Calculated properties

When SiGeSb2Se6 [R-3] (R-3 order with 0% unlike pairs) is calculated with rev-vdW-DF2, the energy difference ΔE with respect to the R3 ordered configuration is 1.562 meV per atom.

When As3SeS2Cl3 [P1] (P1 order with 33% unlike pairs) is calculated with LDA (remark: doubtful: it includes the strain energy of another functional's geometry), the energy difference ΔE with respect to the R3 ordered configuration is 108.7 meV per atom.

We ran GAM on Ge2AlTaO6 [R-3] (R-3 order with 0% unlike pairs) (remark: doubtful: it includes the strain energy of another functional's geometry) and found that its energy difference ΔE with respect to the R3 ordered configuration is 160.1 meV per atom.

We ran vdW-DF-C09 on Li2SiWO6 [R-3] (R-3 order with 100% unlike pairs) (remark: doubtful: it includes the strain energy of another functional's geometry) and found that its energy difference ΔE with respect to the R3 ordered configuration is 5.448 meV per atom.